Calculated properties

At the derived from harmonic phonons (r2SCAN+U, with PBEsol+U's Born charges) level, Li2CrO3 [C2/m] shows a harmonic heat capacity per volume at 298 K by r2SCAN+U of 3.61 MJ/(m³·K).
At the derived from harmonic phonons (r2SCAN+U, with PBEsol+U's Born charges) level, LiNiAsO4 [P4_122, #91] shows a harmonic heat capacity per volume at 298 K by r2SCAN+U of 3.10 MJ/(m³·K).
At the derived from harmonic phonons (r2SCAN+U, with PBEsol+U's Born charges) level, corundum-type Cr2O3 shows a harmonic heat capacity per volume at 298 K by r2SCAN+U of 2.99 MJ/(m³·K).
According to derived from harmonic phonons (r2SCAN+U, with PBEsol+U's Born charges), beta-MnO2 [P4_2/mnm, #136] has a harmonic heat capacity per volume at 298 K by r2SCAN+U of 3.07 MJ/(m³·K).